| compound | symmetry | case | method | remark | smallest-magnitude principal value of the ¹⁷O hyperfine tensor [MHz] | ¹⁷O A-tensor eigenvalue of intermediate magnitude [MHz] | ¹⁷O principal hyperfine coupling constant (largest in magnitude) [MHz] | core correction A_1c to the ¹⁷O Fermi-contact hyperfine coupling [MHz] |
|---|---|---|---|---|---|---|---|---|
| α-Al2O3 | - | vanadium at the aluminum position, charge -1, spin 3/2, about C3 symmetry, nucleus: O with 3 Al at 1.80 to 1.92 Å and 1 V at 2.03 Å, 2.03 Å from the atom with the most spin, mean of 3 alike | HSE06 hybrid DFT | - | 0.61 | 1.50 | 3.59 | 0.58 |
| HfO2 | Pca21 | N on O's site next to interstitial H, charge +1, spin 1/2, on the O site with 3 Hf at a mean 2.10 Å, about C1 symmetry, nucleus: O with 3 Hf at 2.05 to 2.14 Å, 2.88 Å from the atom with the most spin | HSE06 hybrid DFT | this charge is never the stable one; the electron may be partly the host's own | 0.50 | 0.74 | -11.9 | 3.39 |
| HfSiO4 | I4_1/amd | defect pair of titanium at the hafnium position and an oxygen vacancy, charge -2, spin 1, about Cs symmetry, nucleus: O with 1 Si at 1.61 Å, 1 Hf at 2.06 Å and 1 Ti at 2.27 Å, 2.27 Å from the atom with the most spin, mean of 2 alike | HSE06 hybrid DFT | - | 0.32 | -0.40 | -3.72 | 0.63 |
| α-quartz SiO2 | - | defect pair of germanium at the silicon position and sulfur at the oxygen position, charge +1, spin 1/2, about C1 symmetry, nucleus: O with 2 Si at 1.58 to 1.63 Å, 3.0 Å from the atom with the most spin | HSE06 hybrid DFT | - | 3.06 | 3.21 | -13.8 | 4.51 |
| beta-Ga2O3 | C2/m | Fe on Ga's site next to Li on Ga's site, charge +1, spin 3, on the Ga site with 4 O at a mean 1.84 Å and the Ga site with 6 O at a mean 2.00 Å, about C1 symmetry, nucleus: O with 2 Ga at 1.82 to 1.96 Å and 1 Fe at 1.97 Å, 1.97 Å from the atom with the most spin | HSE06 hybrid DFT | - | -9.02 | -11.7 | -16.4 | 3.17 |
| hexagonal La2O3 | P-3m1 | Y on La's site next to interstitial H, charge 0, spin 1/2, about Cs symmetry, nucleus: O with 1 Y at 2.24 Å, 3 La at 2.38 to 2.46 Å and 1 H at 2.56 Å, 2.56 Å from the atom with the most spin | HSE06 hybrid DFT | this charge is never the stable one | -1.86 | -1.92 | -22.0 | 5.61 |
| monoclinic ZrO2 | - | defect pair of titanium at the zirconium position and an oxygen vacancy, charge 0, spin 1, on the O site with 3 Zr at a mean 2.09 Å, about C1 symmetry, nucleus: O with 4 Zr at 2.10 to 2.28 Å, 4.92 Å from the atom with the most spin | HSE06 hybrid DFT | - | -2.27 | -2.40 | -4.07 | 0.33 |
| ZrHfO4 | Pc | manganese at the hafnium position, polar orthorhombic phase, Hf and Zr in alternate (001) planes, charge 0, spin 3/2, about C1 symmetry, nucleus: O with 1 Mn at 1.90 Å, 1 Hf at 2.07 Å and 1 Zr at 2.21 Å, 1.9 Å from the atom with the most spin | HSE06 hybrid DFT | - | -1.58 | -4.60 | 10.8 | -1.85 |
| periclase (MgO) | - | zirconium at the magnesium position, charge 0, spin 1, about D4h symmetry, nucleus: O with 6 Mg at 2.09 to 2.11 Å, 4.71 Å from the atom with the most spin, mean of 8 alike | HSE06 hybrid DFT | - | -0.47 | -0.49 | -0.88 | 0.03 |
| ZrSiO4 | I4_1/amd | defect pair of lanthanum at the zirconium position and lanthanum at the zirconium position, charge +2, spin 2, about C2 symmetry, nucleus: O with 1 Si at 1.60 Å, 1 Zr at 2.15 Å and 1 La at 2.46 Å, 2.4 Å from the atom with the most spin, mean of 2 alike | HSE06 hybrid DFT | the defect's images may have set the spin's place | 2.91 | 3.08 | -11.1 | 3.95 |
| rutile GeO2 | P42/mnm | Hg on Ge's site, charge -1, spin 1/2, about D2h symmetry, nucleus: O with 3 Ge at 1.87 to 1.90 Å, 4.46 Å from the atom with the most spin, mean of 8 alike | HSE06 hybrid DFT | - | -0.39 | -0.49 | -4.90 | 1.08 |
| α-Ge | - | defect pair of sulfur on a lattice site and an interstitial oxygen atom, at the measured lattice, charge +1, spin 1/2, about C1 symmetry, nucleus: O with 2 Ge at 1.76 to 1.80 Å, part of the defect, 3.68 Å from the atom with the most spin | HSE06 hybrid DFT | - | -1.02 | -1.18 | -2.68 | 0.29 |